First-principles data

Compound & Symmetry & System & Method & Result \\
\hline
Cu$_{2}$CdSiSe$_{3}$S & Pmn2$_{1}$ & - & r²SCAN & net magnetic moment 0.00 μB per atom \\
tilasite (CaMg(AsO$_{4}$)F) & - & - & r²SCANh & theoretical band gap 6.16 eV \\
Na$_{2}$SbBr$_{5}$ & C2 & (001) surface plane & r²SCAN+rVV10 & ionization potential 6.38 eV \\
Ga$_{3}$Sb(NO$_{2}$)$_{4}$(NO$_{3}$)$_{16}$ & I$\bar{4}$ & - & HSE06+D3 & volume 13.4 Å³ per atom \\
Ruddlesden-Popper Ba$_{2}$SnO$_{4}$ & - & - & a search for surface states (r²SCAN) & theoretical reach of empty surface states into the gap 0.18 eV; theoretical reach of filled surface states into the gap 0.16 eV; theoretical part of the gap that surface states fill 0.34 eV \\
CuIrF$_{6}$ & R$\bar{3}$ & - & HSE & theoretical band gap 2.01 eV \\
ScAg2Ga & Fm-3m & - & r²SCAN & density 7.82 g/cm³; energy above competing phases 69 meV/atom; cohesive energy 3.44 eV/atom; states at Fermi level 0.35 per eV per atom \\
NaMg4P3 & R-3m & - & HSE & theoretical band gap 2.04 eV \\